{"formula": "KZnAlF6", "sg": "Pnma", "xc": "DFT (r2SCAN)", "per-atom electron population of the occupied F(2p) states": 5.7, "occupied F 2p band center relative to the valence band maximum [eV]": -2.81}
{"formula": "Ti5Ta2Nb2", "sg": "P-1", "xc": "DFT (r2SCAN)", "per-atom electron population of the occupied Ti(3d) states": 2.9, "centroid of the occupied Ti 3d PDOS (EF = 0) [eV]": -1.23, "per-atom electron population of the occupied Ta(5d) states": 4.1, "centroid of the occupied Ta 5d PDOS (EF = 0) [eV]": -1.74, "per-atom electron population of the occupied Nb(4d) states": 4.5, "centroid of the occupied Nb 4d PDOS (EF = 0) [eV]": -1.61}
{"formula": "Rb5AuO2Se", "sg": "P4/mmm", "xc": "r²SCAN+rVV10", "per-atom electron population of the occupied Rb(4p) states": 6.0, "occupied Rb 4p band center relative to the valence band maximum [eV]": -11.38, "per-atom electron population of the occupied Au(5d) states": 9.4, "occupied Au 5d band center relative to the valence band maximum [eV]": -3.51, "per-atom electron population of the occupied O(2p) states": 5.3, "occupied O 2p band center relative to the valence band maximum [eV]": -1.91}
{"formula": "Ca3(SeO3)2Cl2", "sg": "C2", "xc": "DFT (r2SCAN)", "per-atom electron population of the occupied Se(4p) states": 2.1, "occupied Se 4p band center relative to the valence band maximum [eV]": -4.91, "per-atom electron population of the occupied Cl(3p) states": 5.8, "occupied Cl 3p band center relative to the valence band maximum [eV]": -1.74, "per-atom electron population of the occupied O(2p) states": 5.0, "occupied O 2p band center relative to the valence band maximum [eV]": -2.69}
{"formula": "LaPd4Ge", "sg": "Cmmm", "xc": "DFT (r2SCAN)", "per-atom electron population of the occupied La(5d) states": 1.9, "centroid of the occupied La 5d PDOS (EF = 0) [eV]": -3.07, "per-atom electron population of the occupied La(4f) states": 0.2, "centroid of the occupied La 4f PDOS (EF = 0) [eV]": -2.42, "per-atom electron population of the occupied Pd(4d) states": 9.3, "centroid of the occupied Pd 4d PDOS (EF = 0) [eV]": -3.21}
{"formula": "Ac3WO7", "sg": "Cmcm", "xc": "r²SCAN+U", "per-atom electron population of the occupied O(2p) states": 4.7, "occupied O 2p band center relative to the valence band maximum [eV]": -3.54}
{"formula": "CsTiPS5", "sg": "P-1", "xc": "r²SCAN+rVV10", "per-atom electron population of the occupied Cs(5p) states": 6.0, "occupied Cs 5p band center relative to the valence band maximum [eV]": -7.25, "per-atom electron population of the occupied Ti(3d) states": 2.6, "occupied Ti 3d band center relative to the valence band maximum [eV]": -2.35, "per-atom electron population of the occupied P(3p) states": 2.8, "per-atom electron population of the occupied S(3p) states": 4.6}
{"formula": "TlMnIBr2", "sg": "P21/m", "xc": "r²SCAN+U+rVV10", "per-atom electron population of the occupied Tl(6s) states": 2.0, "occupied Tl 6s band center relative to the valence band maximum [eV]": -3.75, "per-atom electron population of the occupied Tl(6p) states": 0.9, "per-atom electron population of the occupied Mn(3d) states": 5.2, "occupied Mn 3d band center relative to the valence band maximum [eV]": -3.49, "per-atom electron population of the occupied I(5p) states": 5.4}
{"formula": "SiCl4", "sg": "P21/c", "xc": "r²SCAN+rVV10", "per-atom electron population of the occupied Si(3p) states": 1.9, "per-atom electron population of the occupied Cl(3p) states": 5.3, "occupied Cl 3p band center relative to the valence band maximum [eV]": -1.53}
{"formula": "Ca2Pt4ZnSb3", "sg": "P-4m2", "xc": "DFT (r2SCAN)", "per-atom electron population of the occupied Sb(5p) states": 3.8, "centroid of the occupied Sb 5p PDOS (EF = 0) [eV]": -4.15}
{"formula": "Tl3Bi2ScS6", "sg": "C2/m", "xc": "r²SCAN+rVV10", "per-atom electron population of the occupied Sc(3d) states": 1.6, "per-atom electron population of the occupied S(3p) states": 4.7, "occupied S 3p band center relative to the valence band maximum [eV]": -2.59}
{"formula": "Sr3Zr2O7", "sg": "I4/mmm", "xc": "DFT (r2SCAN)", "per-atom electron population of the occupied Zr(4d) states": 1.8, "occupied Zr 4d band center relative to the valence band maximum [eV]": -2.92, "per-atom electron population of the occupied O(2p) states": 5.1, "occupied O 2p band center relative to the valence band maximum [eV]": -1.68}